{"formula": "orthorhombic Al2B3As3Sb2(010) surface", "sg": "#44", "case": "d_slab = 5.6 Å", "xc": "r²SCAN", "remark": "doubtful: the cells may differ in a second way, such as a distortion that only some of them made, so their differences needn't come from the stated change", "N(E) within ~0.2 eV of EF [states/eV per atom]": 0.306}
{"formula": "orthorhombic UPt", "sg": "#63", "xc": "BEEF-vdW", "N(E) within ~0.2 eV of EF [states/eV per atom]": 2.102, "Fermi-surface average of vF [10⁵ m/s]": 1.445, "DOS spin polarization near EF [%]": 52.10}
{"formula": "tetragonal Mn3Fe(100) surface", "sg": "#139", "case": "d_slab = 7.0 Å", "xc": "PBEsol", "remark": "doubtful", "N(E) within ~0.2 eV of EF [states/eV per atom]": 1.073, "DOS spin polarization near EF [%]": 12.88, "highest spin moment of any atom [μ_B]": 3.440}
{"formula": "tetragonal PtAl4Ge(101) surface", "sg": "#123", "case": "d_slab = 3.4 Å", "xc": "BLYP", "N(E) within ~0.2 eV of EF [states/eV per atom]": 0.290}
{"formula": "TiSn2S6", "sg": "P-31m", "xc": "LDA", "remark": "doubtful: it relaxed to a cell whose proportions differ from the given one's by over 8%", "N(E) within ~0.2 eV of EF [states/eV per atom]": 0.267}
{"formula": "monoclinic Zr2Ti3Si4(010) surface", "sg": "#14", "case": "d_slab = 13.5 Å", "xc": "PBEsol", "N(E) within ~0.2 eV of EF [states/eV per atom]": 0.751}
{"formula": "trigonal Ir2BiO6(11-20) surface", "sg": "#162", "case": "d_slab = 10.6 Å", "xc": "r²SCAN", "remark": "not the ground state", "N(E) within ~0.2 eV of EF [states/eV per atom]": 0.369, "DOS spin polarization near EF [%]": -18.66, "highest spin moment of any atom [μ_B]": 0.446}
{"formula": "cubic CrMn2Ni(110) surface", "sg": "#225", "case": "d_slab = 6.0 Å", "xc": "r²SCAN", "N(E) within ~0.2 eV of EF [states/eV per atom]": 0.582, "DOS spin polarization near EF [%]": 23.20, "highest spin moment of any atom [μ_B]": 4.093}
{"formula": "tetragonal UFeAs2", "sg": "#129", "xc": "PBEsol", "N(E) within ~0.2 eV of EF [states/eV per atom]": 1.494, "DOS spin polarization near EF [%]": 21.43, "highest spin moment of any atom [μ_B]": 0.412}
{"formula": "tetragonal V2CoNi2Si4(100) surface", "sg": "#107", "case": "d_slab = 7.5 Å", "xc": "PBEsol", "N(E) within ~0.2 eV of EF [states/eV per atom]": 0.663, "DOS spin polarization near EF [%]": 6.93, "highest spin moment of any atom [μ_B]": 1.583}
{"formula": "tetragonal CsF2", "sg": "#139", "xc": "HSE06", "N(E) within ~0.2 eV of EF [states/eV per atom]": 0.470, "Fermi-surface average of vF [10⁵ m/s]": 4.994}
{"formula": "tetragonal MgMnCu2S4(100) surface", "sg": "#121", "case": "d_slab = 5.3 Å", "xc": "LDA", "N(E) within ~0.2 eV of EF [states/eV per atom]": 0.288, "DOS spin polarization near EF [%]": 99.99, "highest spin moment of any atom [μ_B]": 3.112}
{"formula": "rhombohedral FePtPdNi(11-20) surface", "sg": "#160", "case": "d_slab = 8.0 Å", "xc": "r²SCAN", "N(E) within ~0.2 eV of EF [states/eV per atom]": 0.771, "DOS spin polarization near EF [%]": -65.12, "highest spin moment of any atom [μ_B]": 3.348}
{"formula": "NbMo2S2Se4", "sg": "Cm", "case": "sheet, 2 layers", "xc": "OFR2", "N(E) within ~0.2 eV of EF [states/eV per atom]": 0.446}
{"formula": "hexagonal ZrRh3Ge2(10-10) surface", "sg": "#194", "case": "d_slab = 11.0 Å", "xc": "r2SCAN+SOC", "N(E) within ~0.2 eV of EF [states/eV per atom]": 0.424}
{"formula": "orthorhombic Mg2Y2Cu", "sg": "#72", "xc": "WC", "N(E) within ~0.2 eV of EF [states/eV per atom]": 0.830}